First-principles data

Q: What does DFT-PBEsol give for a 2D sheet of ordered SnSe₁.₅Te₀.₅ (lattice fixed to that of W₂Se₃Te)?
A: The calculated electronic band gap is 0.00 eV.

Q: What does rev-vdW-DF2 give for ordered W₀.₂₅Mo₀.₇₅S₂ (space group Cmcm)?
A: The calculated electronic band gap is 0.84 eV.

Q: What does HSEsol give for indium monoarsenide?
A: The calculated electronic band gap is 0.32 eV.
When InAs (F-43m) is measured, the band gap is 0.36 eV (cubic, 300 K).

Task: estimate the DFT-r2SCAN result for CaMg₁₄Ta (space group P-6m2).
Answer: calculated electronic band gap 0.00 eV